Computed values

compound, symmetry, theory, result
cubic Ru₂ZnGe, #225, r2SCAN meta-GGA, states at the Fermi level per eV per atom of its element (Ru 4d) 1.48; states at the Fermi level per eV per atom of its element (Zn 3d) 0.055; states at the Fermi level per eV per atom of its element (Ge 4s) 0.040; states at the Fermi level per eV per atom of its element (Ge 4p) 0.14
monoclinic Rb₃LaAc₂O₆, #12, r2SCAN meta-GGA, electron mass (at 16° from c) 0.55 m_e; electron mass (across that direction) 0.53 m_e
triclinic C₁₀H₁₆N₂O₇, #1, r²SCAN+rVV10 shifted to the HSE06 gap, onset of direct absorption at 1 per μm 4.14 eV; calculated onset above band gap 0.00 eV; onset of direct absorption at 10 per μm 4.52 eV; direct absorption at 589 nm 0.00 per μm; efficiency of an ideal solar cell 0.5 μm thick by direct absorption 0.0 %
cubic SrPd₄In, #216, r2SCAN meta-GGA, formation energy -0.53 eV per atom
hexagonal Lu₃Ni₇B₂, #194, r2SCAN meta-GGA, interband ε2 (0.5 eV) 45; interband ε2 (0.75 eV) 63; interband ε2 (1 eV) 53; interband ε2 (1.25 eV) 39; interband ε2 (1.5 eV) 33; interband ε2 (2 eV) 22
triclinic Li₂FeV(P₂O₇)₂, #1, r²SCAN+U, mean Bader charge (Li) 0.92 e; mean Bader charge (Fe) 2.07 e; mean Bader charge (V) 2.07 e; mean Bader charge (P) 3.89 e; mean Bader charge (O) -1.54 e
triclinic Mn₉Al₂Si₈O₂₄(OH)₈, #2, r²SCAN+U, field gradient Vzz (Al) 1.15 ×10²¹ V/m²; field gradient's asymmetry (Al) 0.75; quadrupole coupling size (Al) 4.08 MHz; highest NQR line (Al) 1.13 MHz
Cs4AuSF, I4mm, r²SCAN+rVV10, mean Bader charge (Cs) 0.79 e; mean Bader charge (Au) -0.80 e; mean Bader charge (S) -1.49 e; mean Bader charge (F) -0.88 e
trigonal KAgCeCl₆, #163, HSE06 hybrid DFT, calculated least direct gap 2.08 eV; calculated band gap with spin-orbit coupling 1.92 eV; calculated least direct gap with spin-orbit coupling 1.93 eV
orthorhombic SiAs, #36, r²SCAN + SOC, valence spin splitting 0.00 meV; conduction spin splitting 2 meV
CaNiIrGe2, I-4m2, r2SCAN meta-GGA, interband ε2 (3 eV) 12; interband ε2 (5 eV) 5.9
triclinic CaAgP₃O₉, #2, r²SCAN shifted to the HSE06 gap, onset of direct absorption at 1 per μm 5.87 eV; calculated onset above band gap 0.81 eV; onset of direct absorption at 10 per μm 7.87 eV; direct absorption at 589 nm 0.00 per μm; efficiency of an ideal solar cell 0.5 μm thick by direct absorption 0.0 %
tetragonal FeCo₃Al₄, #123, r2SCAN meta-GGA, interband ε2 (0.5 eV) 31; interband ε2 (0.75 eV) 30; interband ε2 (1 eV) 31; interband ε2 (1.25 eV) 25; interband ε2 (1.5 eV) 23; interband ε2 (2 eV) 20
CaZn2Ge2, C2/m, r2SCAN meta-GGA, resistivity times mean free path along worst axis 91.9 ×10⁻¹⁶ Ω m²
monoclinic CsMnInBr₄, #11, r²SCAN+U+rVV10, distance to the next valence band of its spin 0.04 eV
triclinic C₁₂H₁₂ClN₃O₅, #2, r²SCAN+rVV10, mean Bader basin volume (C) 8.9 Å³; mean Bader basin volume (H) 5.7 Å³; mean Bader basin volume (O) 15.7 Å³; mean Bader basin volume (N) 10.4 Å³; mean Bader basin volume (Cl) 30.6 Å³